Calculated properties

We ran HSE on the Si–W complex (Si_Hf–W_Hf) in baddeleyite-type hafnium oxide (total magnetic moment 1 μB for q = +3 and 0 μB for q = +2) (remark: the same atoms are lower as another defect) and found that its mass-weighted lattice relaxation ΔQ between the +3 and +2 charge states is 3.37 amu^½ Å and its largest single-atom relaxation between charge states +3 and +2 is 0.25 Å. When As on In's site in zinc-blende InP in F-43m (net spin 1 μB at charge +1 and 0 μB at charge 0) is calculated with r²SCAN, the mass-weighted lattice relaxation ΔQ between the +1 and 0 charge states is 1.63 amu^½ Å and the largest single-atom relaxation between charge states +1 and 0 is 0.08 Å. When substitutional Pd in germanium-I (total magnetic moment 1 μB for q = -1 and 0 μB for q = -2) is calculated with HISS (remark: the spin is unsure), the mass-weighted lattice relaxation ΔQ between the -1 and -2 charge states is 3.70 amu^½ Å and the largest single-atom relaxation between charge states -1 and -2 is 0.20 Å. When the Zn–vacancy complex (Zn_Ga–V_Ga) in IGZO in P2/m, #10 (ordered cation arrangement, net magnetization 2 μB (q = 0), 1 μB (q = -1)) is calculated with HSE, the mass-weighted lattice relaxation ΔQ between the 0 and -1 charge states is 4.23 amu^½ Å and the largest single-atom relaxation between charge states 0 and -1 is 0.65 Å. We ran r²SCAN on Ge on Si's site next to a vacancy of C in 4H-SiC in P63mc (on the hexagonal site of Si and the quasi-cubic site of C, net spin 0 μB at charge +2 and 1 μB at charge +1) and found that its mass-weighted lattice relaxation ΔQ between the +2 and +1 charge states is 1.75 amu^½ Å and its largest single-atom relaxation between charge states +2 and +1 is 0.16 Å. When a vacancy of O next to a vacancy of O in alpha-Al2O3 in R-3c (net spin 0 μB at charge +2 and 1 μB at charge +1) is calculated with r²SCAN, the mass-weighted lattice relaxation ΔQ between the +2 and +1 charge states is 1.42 amu^½ Å and the largest single-atom relaxation between charge states +2 and +1 is 0.13 Å. When the C–N complex (C_i–N_i) in diamond cubic silicon in Fd-3m, #227 (total magnetic moment 1 μB for q = 0 and 0 μB for q = -1) is calculated with r²SCAN, the mass-weighted lattice relaxation ΔQ between the 0 and -1 charge states is 0.69 amu^½ Å and the largest single-atom relaxation between charge states 0 and -1 is 0.05 Å. We ran DD-r2SCAN on Tc replacing Ti in rutile titanium dioxide (total magnetic moment 1 μB for q = +2 and 2 μB for q = +1) (remark: depends on the cell's size) and found that its mass-weighted lattice relaxation ΔQ between the +2 and +1 charge states is 2.11 amu^½ Å and its largest single-atom relaxation between charge states +2 and +1 is 0.11 Å. When Hg replacing Mg in B1 magnesium oxide (total magnetic moment 2 μB for q = +2 and 1 μB for q = +1) is calculated with DD-r2SCAN, the mass-weighted lattice relaxation ΔQ between the +2 and +1 charge states is 1.30 amu^½ Å and the largest single-atom relaxation between charge states +2 and +1 is 0.16 Å. When Mg on Si's site next to P on Si's site in alpha-quartz SiO2 in P3221 (net spin 1 μB at charge -2 and 0 μB at charge -3) is calculated with DD-r2SCAN (remark: one charge is never the lowest (negative U); the pair isn't bound at some charges; an unsure charge correction), the mass-weighted lattice relaxation ΔQ between the -2 and -3 charge states is 6.71 amu^½ Å and the largest single-atom relaxation between charge states -2 and -3 is 1.18 Å. When Co replacing Si in sinoite (disilicon dinitride oxide) (total magnetic moment 6 μB for q = +1 and 5 μB for q = 0) is calculated with HSE, the mass-weighted lattice relaxation ΔQ between the +1 and 0 charge states is 1.54 amu^½ Å and the largest single-atom relaxation between charge states +1 and 0 is 0.16 Å. When Br replacing O in cubic indium oxide (total magnetic moment 0 μB for q = +3 and 1 μB for q = +2) is calculated with r²SCAN (remark: one charge would lose its carrier to a band), the mass-weighted lattice relaxation ΔQ between the +3 and +2 charge states is 5.77 amu^½ Å and the largest single-atom relaxation between charge states +3 and +2 is 0.36 Å.